diamond cubic silicon (Fd-3m, #227), nearest-neighbor Au_Si–C_Si pair, charge -1, spin 1, about C3v symmetry, nucleus: Si with 4 Si at 2.35 to 2.38 Å, 5.51 Å from the atom with the most spin, mean of 3 alike by PBEsol on HSE06 geometries → net spin on the atom (in its Voronoi cell) 0.008 electrons
WCl6/hydroxylated anatase TiO2(001), terminal OH density 4.7 nm⁻², coverage 0.78 per nm², intact by rev-vdW-DF2//r2SCAN+rVV10 (remark: not checked against measurements; the real surface's reconstruction is left out) → adsorption energy (negative if bound) -0.45 eV
amorphous 2:1:3 indium-gallium-zinc oxide, Zn atom (bonded to 4 O; 2.70 Å from the defect) at interstitial H (charge -1; as a hydroxyl; nearest metals Ga at 2.4 Å, Zn at 2.5 Å, Zn at 2.5 Å, In at 2.5 Å and Zn at 2.6 Å) by r2SCAN meta-GGA (remark: not checked against measurements; a learned potential made the glass; it may ionize in a larger cell; metals trap two of the electrons, and in HSE06 such forms are almost never as stable as charge +1; includes a lasting rearrangement of the glass; without the cell's charged background, about 0.2 eV higher per unit of positive charge; with the core hole its sign may differ) → initial-state Zn 1s binding-energy shift (relative to its element's mean in the defect-free film) 0.02 eV, initial-state Zn 1s binding-energy shift (relative to the same atom without the defect) -0.03 eV
Cu (Fm-3m), Si on Cu's site at the top of the slip by 1/2[1-10] on (110) by r2SCAN meta-GGA (remark: not checked against measurements) → segregation energy (on the site nearest the fault plane, negative if bound) -0.215 eV
(0001)-oriented LaF3 surface, reaction La* + 3 F* + 2 CH3OH(g) → La vacancy + LaF(OCH3)2(g) + 2 HF(g) at a top La atom (originally bonded to 9 F), 1.33 nm² cell by r2SCAN+rVV10 (remark: this method missed its lab check on which materials etch) → overall reaction energy per atom removed 7.61 eV
polar o-phase (Pca21) HfO2 (011) film with 8 layers of metal ions and vacuum on both sides, polar axis c, with 3 HCl taken up on each face per 37 Å² cell by LDA on r2SCAN+rVV10 geometries (remark: not checked against measurements) → energy of the crystal that it was cut from relative to the bulk monoclinic (P21/c) phase 48.6 meV per cation
amorphous In-Zn-O with In:Zn = 1:3, O atom (bonded to 4 Zn; 3.80 Å from the defect) at interstitial H (charge -1; as a hydroxyl; nearest metals Zn at 2.0 Å, Zn at 2.2 Å, Zn at 2.6 Å, In at 2.6 Å and Zn at 2.7 Å) by r2SCAN meta-GGA (remark: such values missed their lab check; a learned potential made the glass; it may ionize in a larger cell; metals trap two of the electrons, and in HSE06 such forms are almost never as stable as charge +1) → quadrupole coupling C_Q of ¹⁷O 1.99 MHz, field-gradient asymmetry η 0.38
gaseous Si(iPr)Cl3⁺, doublet, cation of: trichloro(isopropyl)silane by ωB97X-D3(BJ) → Si-C distance (center to ligand) 2.168 Å, Si-Cl distance (center to ligand) 1.983 Å, smallest C-Si-Cl angle 102 degrees, largest C-Si-Cl angle 104 degrees, smallest Cl-Si-Cl angle 114 degrees, largest Cl-Si-Cl angle 115 degrees
amorphous In-Ga-Zn oxide (In:Ga:Zn = 5:1:3), O atom (bonded to 1 In, 1 Ga and 2 Zn at 1.83 to 2.31 Å), defect-free, quenched sample 4 by r2SCAN with semicore states (remark: such values missed their lab check; a learned potential made the glass) → quadrupole coupling C_Q of ¹⁷O 2.59 MHz
an antiparallel bilayer of PtSe2 sliding from AbC AcB to AbC BaC stacking, at -2% biaxial strain, sites lettered from the bottom, anions in capitals by optB86b-vdW (remark: not checked against measurements; sensitive to the choice of valence shells) → interlayer binding energy 23.90 meV/Å², sliding barrier 26.37 meV per unit cell, sliding barrier per area 2.304 meV/Å², peak interlayer shear stress 561 MPa
low-cristobalite SiO2(101) (single-silanol coverage: 4.9 nm⁻²), band of the O-H stretch of weakly hydrogen-bonded OH bonded to Si (one mode per cell) at the reacting site after the step O-HfCl3* + N2H4 → O-HfCl2(NHNH2)* + HCl (earlier: HfCl4 binds at O-H and loses Cl as HCl), 1.6 nm² cell by DFT (PBEsol) (remark: such values missed their lab check in r2SCAN+rVV10; the product may have lower forms) → harmonic wavenumber 3581 cm-1
hydroxylated monoclinic ZrO2(-111), with 4.5 bridging OH per nm², reaction O-H* + HfCl4 → O-HfCl3* + HCl at a full inhibitor layer of bis(dimethylamino)dimethylsilane (bound by SiMe2(NMe2)2 + H* → SiC4H12N* + C2H7N; 2.3 per nm²), 1.33 nm² cell, gas at 10 Pa by transition-state theory on r2SCAN+rVV10 (remark: not checked against measurements; a higher saddle may lie on the way; from a constrained structure, not a true saddle; the reference layer relaxed to a lower form; the true top may be higher; with estimated vibrations) → Arrhenius activation energy of the reaction from the adsorbed state (250 °C) 2.57 eV, log10 of the prefactor of the reaction from the adsorbed state in s⁻¹ (250 °C) 12.3, log10 of the rate constant of the reaction from the adsorbed state in s⁻¹ (250 °C) -12.4, log10 of the reaction probability per collision (250 °C) -26.5